We ran rev-vdW-DF2 on an ordered monolayer of the carboxylic acid C19H38O2 (R-COOH → RCOO* + ½ H2, R = octadecyl) on unmodified copper (111) (grafting density 5.21 molecules/nm², 2 per simulation cell) (remark: this kind of calculation missed its lab check) and found that its monolayer thickness d between the uppermost atoms of the uncoated substrate and of the molecules, neglecting H is 23.2 Å.
We ran rev-vdW-DF2 on an ordered monolayer of the phosphonic acid C11H25O3P (R-PO(OH)2 → RPO3H* + ½ H2, R = undecyl) on unmodified molybdenum (110) (grafting density 4.77 molecules/nm², 1 per simulation cell) (remark: this kind of calculation missed its lab check) and found that its monolayer thickness d between the uppermost atoms of the uncoated substrate and of the molecules, neglecting H is 15.2 Å.